Calculated properties

Compound, Case, Theory, Remark, E_vac − E_CBM [eV]
WMoTe4, two-dimensional structure, PBE0, -, 3.27
InSb3Se6, two-dimensional structure, WC, doubtful, 4.73
GaTe, sheet, HSE06, -, 3.46
ZrNBr (zirconium nitride bromide), "two-dimensional structure, +1% in-plane biaxial strain", r2SCAN+rVV10, -, 4.55
PtZrTiS6, two-dimensional structure, HSE06, -, 4.95
MoSeTe, two-dimensional structure, HSE06, "doubtful: the step to a band edge, which was taken from another method's bands, may not hold here", 4.01
Bi2Te2Se, "sheet, +3% biaxial strain in its plane", WC, doubtful, 5.70
BiSbSe2Te, two-dimensional structure, optB86b-vdW, -, 4.88
PbPtSe4, two-dimensional structure, BLYP, -, 5.07
SnMgO2, "two-dimensional structure, -1% in-plane biaxial strain", r²SCAN, -, 2.90
CdMnCl4, two-dimensional structure, r²SCAN, -, 3.78
BiSbTe3, two-dimensional structure, PBEsol+D3, -, 4.31
HfZrS4, sheet, GGA-PBEsol, -, 5.30
MoTe2 (molybdenum ditelluride), two-dimensional structure, LAK, -, 3.81
InGaSSe, "sheet, +1% biaxial strain in its plane", GGA-PBE, doubtful, 4.82
Hg2SnBr6, two-dimensional structure, GGA-PBE, -, 4.80